Simulation summary

## Mg₂Cu (Fddd)
PBE+D3 results
heat of formation: -0.1 eV/atom
measured: formation enthalpy = -28.8 kJ/mol (298 K)